DFT results

| crystal | space group | case | method | remark | result |
|---|---|---|---|---|---|
| HfAl2F8 | C2/m | - | LDA | - | ΔHf -3.6 eV atom⁻¹ |
| In2Ga3Al3P8 | P3m1 | - | r²SCANh | - | calculated band gap 2.0 eV |
| ordered In0.5Al0.5Te | Cm | under uniaxial strain of +1.5% in the [100] direction | HSE06 | - | maximum distance from In to its first-shell neighbors 4.248 Å; strain averaged over the two transverse directions -0.488 % |
| BaScIrO6 | P312 | - | MACE-MPA-0 (machine-learned potential) | - | minimum optical phonon frequency ω_min at the Γ point (imaginary modes negative) 72.90 1/cm |
| In4AlPAs4 | Imm2 | - | r²SCAN | - | incompressibility 63 GPa |
| Mn2CrSe4 | P-42m | constrained to the Cu2CrSe4 lattice | PBEsol+DMFT | - | largest long-lived d-shell local moment in the paramagnetic state 3.308 μB; largest instantaneous d-shell moment m_inst 3.545 μB |
| Sn4TiS4Se6 | P3m1 | - | r²SCAN+D3(BJ) | - | orientationally averaged effective hole mass (harmonic average) 1.337 m₀ |
| Hg2Zn3S2Se3 | Imm2 | - | r²SCAN | - | electron effective mass m* 0.08 m₀ |
| TiAu4 | Pnma | - | HSE06 | - | volume 17 A^3/atom |
| Ta2MnCuPt12 | I4/mmm | under biaxial strain of +0.5% in the (001) plane | PBEsol | - | a 5.573 Å; lattice parameter c 15.40 Å; density 19.59 g/cm^3; mean NN distance 2.740 Å; shortest Cu–neighbor distance in the first coordination shell 2.756 Å; maximum distance from Cu to its first-shell neighbors 2.786 Å |
| Sr2Ir4CuSb3 | P-4m2 | - | LDA | doubtful: it includes the strain energy of another functional's geometry | ΔHf -0.4 eV atom⁻¹ |
| W3VS2Se4Te2 | P3m1 | - | rev-vdW-DF2 | - | volume 21 A^3/atom |